First-principles data

| formula | space group | method | computed E_CBM − E_VBM over the mesh k-points only (may exceed the true E_g, taken as 0 if below 0.1 eV) [eV] |
|---|---|---|---|
| AsNiO4Tl | C2/c, monoclinic | r2SCAN meta-GGA | 2.27 |
| FeMn2O8P2 | P21/c, monoclinic | r2SCAN meta-GGA | 1.23 |